{"compound": "Cr2Ir", "space_group": "C2/m", "method": "DFT-LDA", "calculated bandgap energy [eV]": 0.00}
{"compound": "Cr2Rh5Pt", "space_group": "I4/mmm", "method": "PET-OMat-S (machine-learned potential)", "remark": "without LO-TO splitting", "highest optical phonon frequency at Γ [cm⁻¹]": 260}
{"compound": "LiVPtZn", "space_group": "F-43m", "system": "on the lattice of LiNbPtZn", "method": "PET-OMat-S (machine-learned potential)", "polycrystalline longitudinal elastic wave velocity v_l [km/s]": 3.889, "S-wave velocity of the polycrystalline material [km/s]": 2.147, "θ_D from the mean sound velocity [K]": 289.5}
{"compound": "Bi8Te3", "space_group": "R-3m", "system": "under biaxial strain of -1.5% in the (0001) plane, other dimensions fixed", "method": "DFT-LDA", "calculated bandgap energy [eV]": 0.00}
{"compound": "K4AuI2Cl", "space_group": "P2/m", "method": "r2SCAN meta-GGA", "calculated bandgap energy [eV]": 3.60}
{"compound": "Ag3TaS3Te", "space_group": "R3m", "method": "DFT (PBEsol)", "θ_D from the mean sound velocity [K]": 173.2}
{"compound": "WMo2CrC4", "space_group": "Imm2", "system": "Imm2 order with 67% unlike pairs", "method": "DFT (PBEsol)", "density of states within about 0.4 eV of the Fermi energy [states/eV per atom]": 0.259, "energy relative to the Amm2 ordering [meV/atom]": -0.484}
{"compound": "Sn4GeTe5", "space_group": "I4", "method": "PET-OMAD-S (machine-learned potential)", "formation enthalpy [eV per atom]": -0.25}